Computed values

[DD-PBE0 on HSE06 geometries] wurtzite gallium(III) nitride, interstitial Au, charge +2, spin 1/2, about Cs symmetry, nucleus: Ga with 4 N at 1.88 to 2.22 Å, 1 Au at 2.33 Å and 3 Ga at 2.57 to 2.73 Å, part of the defect, 3.54 Å from the atom with the most spin: ⁶⁹Ga quadrupole coupling constant = -50.1 MHz, site spin magnetisation (Voronoi-cell integration) = -0.001 electrons